Simulation summary

HSE06 on r2SCAN geometries gives an In atom (bonded to 6 O; 3.75 Å from the defect) at interstitial H (charge -1; as H on metal; nearest metals Zn at 1.7 Å, In at 1.9 Å, Zn at 3.0 Å, Ga at 3.3 Å and Ga at 3.5 Å) in low-density a-InGaZnO4 (ρ = 5.53 g/cm³) (remark: such values missed their lab check, which had only other elements; a learned potential made the glass; usually not the lowest form at this charge) a ¹¹⁵In NQCC (C_Q) of 193 MHz.